{"formula": "layered hexagonal (held flat) Zn0.67Mg0.33O with Y on 4.17% of the cation sites and compensating vacancies on 2.08% of the cation sites", "case": "stress-free, one quasi-random Zn29Mg16Y2O48 cell", "xc": "HSE06 on r²SCAN+rVV10 geometries", "remark": "not checked against measurements", "valence band offset relative to the wurtzite phase (anion-aligned) [eV]": 0.03, "ΔEc relative to wurtzite (anion-aligned) [eV]": 0.09}
{"formula": "zinc blende AlN with Zn on 8.33% of the cation sites and O on 8.33% of the anion sites", "case": "stress-free, one quasi-random Al44Zn4N44O4 cell", "xc": "HSE06 on r²SCAN+rVV10 geometries", "remark": "not checked against measurements", "valence band offset relative to the wurtzite phase (anion-aligned) [eV]": -0.09, "ΔEc relative to wurtzite (anion-aligned) [eV]": -0.55}
{"formula": "layered hexagonal (held flat) AlN with Y on 16.7% of the cation sites", "case": "stress-free, one quasi-random Al40Y8N48 cell", "xc": "HSE06 on r²SCAN+rVV10 geometries", "remark": "not checked against measurements", "valence band offset relative to the wurtzite phase (anion-aligned) [eV]": 1.17, "ΔEc relative to wurtzite (anion-aligned) [eV]": -0.18}
{"formula": "zinc-blende Al₀.₇₅Sc₀.₂₅N doped with 12.5% Be on the cation sublattice and compensated by 4.17% vacancies on the N sublattice", "case": "fully relaxed, single Al₃₀Sc₁₂Be₆N₄₆ SQS", "xc": "HSE06 on r²SCAN+rVV10 geometries", "remark": "not checked against measurements", "valence band offset relative to the wurtzite phase (anion-aligned) [eV]": -0.12, "ΔEc relative to wurtzite (anion-aligned) [eV]": -0.56}
{"formula": "rock-salt GaN co-doped with 25 at.% Zn and 25 at.% Zr (cation basis)", "case": "fully relaxed, single Ga₂₄Zn₁₂Zr₁₂N₄₈ SQS", "xc": "HSE06 on r²SCAN+rVV10 geometries", "remark": "not checked against measurements", "valence band offset relative to the wurtzite phase (anion-aligned) [eV]": -0.05, "ΔEc relative to wurtzite (anion-aligned) [eV]": -0.07}
{"formula": "rock salt AlN with Ga on 33.3% of the cation sites", "case": "stress-free, one quasi-random Al32Ga16N48 cell", "xc": "HSE06 on r²SCAN+rVV10 geometries", "remark": "not checked against measurements", "valence band offset relative to the wurtzite phase (anion-aligned) [eV]": 0.64, "ΔEc relative to wurtzite (anion-aligned) [eV]": 0.02}
{"formula": "rock-salt GaN co-doped with 4.17 at.% Ca and 2.08 at.% Ta (cation basis)", "case": "fully relaxed, single Ga₄₅Ca₂TaN₄₈ SQS", "xc": "HSE06 on r²SCAN+rVV10 geometries", "remark": "not checked against measurements", "valence band offset relative to the wurtzite phase (anion-aligned) [eV]": 0.11, "ΔEc relative to wurtzite (anion-aligned) [eV]": -1.21}
{"formula": "B3-type GaN with cation-site occupancies of 4.17% Mg and 4.17% Ti", "case": "fully relaxed, single Ga₄₄Mg₂Ti₂N₄₈ SQS", "xc": "HSE06 on r²SCAN+rVV10 geometries", "remark": "not checked against measurements", "valence band offset relative to the wurtzite phase (anion-aligned) [eV]": 0.23, "ΔEc relative to wurtzite (anion-aligned) [eV]": -0.19}
{"formula": "rock salt Ga0.75Sc0.25N with Lu on 4.17% of the cation sites", "case": "stress-free, one quasi-random Ga34Sc12Lu2N48 cell", "xc": "HSE06 on r²SCAN+rVV10 geometries", "remark": "not checked against measurements", "valence band offset relative to the wurtzite phase (anion-aligned) [eV]": 0.63, "ΔEc relative to wurtzite (anion-aligned) [eV]": -0.45}
{"formula": "B-doped zinc-blende Ga₀.₇₅Sc₀.₂₅N (4.17% of cations replaced)", "case": "fully relaxed, single Ga₃₄Sc₁₂B₂N₄₈ SQS", "xc": "HSE06 on r²SCAN+rVV10 geometries", "remark": "not checked against measurements", "valence band offset relative to the wurtzite phase (anion-aligned) [eV]": -0.14, "ΔEc relative to wurtzite (anion-aligned) [eV]": -0.15}
{"formula": "rock-salt AlN co-doped with 33.3 at.% Zn and 16.7 at.% Ta (cation basis)", "case": "fully relaxed, single Al₂₄Zn₁₆Ta₈N₄₈ SQS", "xc": "HSE06 on r²SCAN+rVV10 geometries", "remark": "not checked against measurements", "valence band offset relative to the wurtzite phase (anion-aligned) [eV]": -0.36, "ΔEc relative to wurtzite (anion-aligned) [eV]": -0.56}
{"formula": "NaCl-type Ga₀.₇₅Sc₀.₂₅N with Al substituting 8.33% of the cations", "case": "fully relaxed, single Ga₃₂Sc₁₂Al₄N₄₈ SQS", "xc": "HSE06 on r²SCAN+rVV10 geometries", "remark": "not checked against measurements", "valence band offset relative to the wurtzite phase (anion-aligned) [eV]": 0.56, "ΔEc relative to wurtzite (anion-aligned) [eV]": -0.40}
{"formula": "NaCl-type GaN with Sc substituting 37.5% of the cations", "case": "fully relaxed, single Ga₃₀Sc₁₈N₄₈ SQS", "xc": "HSE06 on r²SCAN+rVV10 geometries", "remark": "not checked against measurements", "valence band offset relative to the wurtzite phase (anion-aligned) [eV]": 0.68, "ΔEc relative to wurtzite (anion-aligned) [eV]": -0.27}
{"formula": "layered hexagonal AlN doped with 16.7 cat% In, held flat", "case": "fully relaxed, single Al₄₀In₈N₄₈ SQS", "xc": "HSE06 on r²SCAN+rVV10 geometries", "remark": "not checked against measurements", "valence band offset relative to the wurtzite phase (anion-aligned) [eV]": 0.99, "ΔEc relative to wurtzite (anion-aligned) [eV]": 0.28}
{"formula": "layered hexagonal Al₀.₈₃Sc₀.₁₇N doped with 16.7 cat% Ga, held flat", "case": "fully relaxed, single Al₃₂Sc₈Ga₈N₄₈ SQS", "xc": "HSE06 on r²SCAN+rVV10 geometries", "remark": "not checked against measurements", "valence band offset relative to the wurtzite phase (anion-aligned) [eV]": 1.22, "ΔEc relative to wurtzite (anion-aligned) [eV]": -0.14}
{"formula": "B3-type Al₀.₆₇Sc₀.₃₃N with cation-site occupancies of 2.08% Mg and 2.08% Ti", "case": "fully relaxed, single Al₃₀Sc₁₆TiMgN₄₈ SQS", "xc": "HSE06 on r²SCAN+rVV10 geometries", "remark": "not checked against measurements", "valence band offset relative to the wurtzite phase (anion-aligned) [eV]": 0.02, "ΔEc relative to wurtzite (anion-aligned) [eV]": -0.51}
{"formula": "zinc blende GaN with Sc on 50% of the cation sites", "case": "stress-free, one quasi-random Ga24Sc24N48 cell", "xc": "HSE06 on r²SCAN+rVV10 geometries", "remark": "not checked against measurements", "valence band offset relative to the wurtzite phase (anion-aligned) [eV]": -0.18, "ΔEc relative to wurtzite (anion-aligned) [eV]": -0.25}